Simulation summary

Within v2-sregTM, In substituting for Sn (next to 1 Ge and 3 Sn) in Sn2GeSi [P63mc] (1 in 16) (remark: doubtful) is found to have a density of states N(E) averaged over approximately EF ± 0.4 eV of 0.193 states/eV per atom.